DFT results

fluorinated (-111) facet of m-HfO2 (θ_F = 18.3 nm⁻²), surface Hf atom (bonded to 3 O and 4 F, and to I of the adsorbate; 2.3 Å below the adsorbate-free surface's top heavy atom) beside intact adsorbed HfI4, adsorbed at an areal density of 0.76/nm²
functional: r²SCAN ΔSCF on r²SCAN+rVV10 geometries
remark: its lab check passed, but had no case like this; the surface is metastable, as it has a lower form; at best metastable, as a reacted form is lower; a bond of the surface opens; less sure, as electrons probably drifted into a level that the hole pulls down; less sure for a transition metal in a compound
core-level Hf 4f7/2 binding-energy shift (relative to the substrate's own line): 0.63 eV
final-state (screening) part of the Hf 4f7/2 shift (relative to the substrate's own line): -0.26 eV